Calculated properties

Mg atom dissolved interstitially in amorphous MgSiO3, q = 0, average of the lowest-energy sites of the cells by DFT (r2SCAN) (remark: this method missed its lab check; a learned potential made the glass) => nearest-neighbor distance of Mg 1.90 Å
gallium mononitride (GaN) (space group P63mc), Mg substituting for Ga at a c-type threading screw dislocation (TSD), Burgers vector b = [0001], ξ ∥ [0001], most stable core structure found, defect spacing of 10.4 Å along the dislocation line by DFT (r2SCAN) => nearest-neighbor distance of Mg in bulk, q = -1 2.04 Å, Löwdin charge of Mg in the bulk, charge state -1 1.64 e
Mg atom dissolved interstitially in amorphous Al2SiO5, q = +2, average of the lowest-energy sites of the cells by DFT (r2SCAN) (remark: this method missed its lab check; a learned potential made the glass) => nearest-neighbor distance of Mg 2.07 Å
extra Mg atom in densified amorphous SiO2, q = +2, average of the lowest-energy sites of the cells by DFT (r2SCAN) (remark: this method missed its lab check; the glass is a bond-switching model) => nearest-neighbor distance of Mg 2.01 Å
Co (space group P63/mmc), Mg on Co's site at the prismatic ⟨a⟩ edge dislocation, Burgers vector 1/3⟨11-20⟩, line along [0001], glide plane (1-100), one defect per 8.2 Å of line by RPBE => Mg nearest-neighbour distance at the dislocation core 2.55 Å, Löwdin charge on Mg at the dislocation core 1.00 e, local magnetic moment of Mg at the dislocation core (Hirshfeld partitioning) 0.09 μB, distance from the dislocation core center to the most stable site 1.4 Å, ΔV/V (Voronoi) of its most favorable site in the clean core 18.3 %